Calculated properties

With r²SCAN, we obtain for Al4P3As (space group P-4m2) (+2% biaxial strain in the (001) plane, other dimensions held) (remark: without LO-TO splitting) a top optical phonon of 448 cm-1.
With PBEsol, we obtain for Cd4N2BrI (space group R-3m) (remark: without LO-TO splitting) a top optical phonon of 354 cm-1.
Calculations on InGa4P2Sb3 (space group R3m) (at 4 GPa) with PBEsol (remark: without LO-TO splitting) yield a top optical phonon of 370 cm-1.
Calculations on TiAgNaRb2Se4 (space group C222) (external pressure of 8 GPa) with r²SCAN (remark: without LO-TO splitting) yield a top optical phonon of 378 cm-1.
With HISS, we obtain for InSnSb2 (space group R-3m) (remark: without LO-TO splitting) a top optical phonon of 127 cm-1.
Calculations on SnHgAg2S3Se (space group Cm) (uniaxial strain ∥ [010]: +2%, transverse dimensions constant) with BEEF-vdW (remark: without LO-TO splitting) yield a top optical phonon of 294 cm-1.
With vdW-DF-cx, we obtain for GaV (space group Cmmm) (remark: without LO-TO splitting) a top optical phonon of 284 cm-1.
With r²SCAN, we obtain for InCu2PdCo (space group P3m1) (in the unit cell of CoPdAu2In) (remark: without LO-TO splitting) a top optical phonon of 182 cm-1.